Simulation summary

ωB97X-D3(BJ) run on reactant complex of the gas-phase abstraction CuI + SiCl3 → Cu + SiCl3I, 2S+1 = 2 finished: net spin population on the first reactant's atoms = 0.46